First-principles data

Task: estimate the r2SCAN result for HfO2 with the monoclinic P21/c structure and dual cation substitution by Ba (6.25%) and W (6.25%) (zero pressure, one Hf28Ba2W2O64 SQS) (remark: not checked against measurements).
Answer: energy relative to the polar orthorhombic Pca2_1 phase -41.4 meV per formula unit

Task: estimate the HSE06 result for the fluorine-carbon pair (F_O–C_O) in alpha-Al2O3 in R-3c, rhombohedral (global-minimum configuration found for each charge state) (remark: the spin is unsure; the supercell may bias an open shell's anisotropy; not checked against measurements).
Answer: ∂E^f/∂ε_biax, (001) plane, tensile ε > 0, q = +1, EF = VBM -57 meV/%, lowest slope of formation energy vs. tensile strain among defect orientations, uniaxial stress along [100], charge +1, Fermi level at the valence band maximum -24 meV/% and upper limit over orientations of the formation energy vs. tensile strain slope, uniaxial stress along [100], charge +1, Fermi energy at the valence band edge -16 meV/%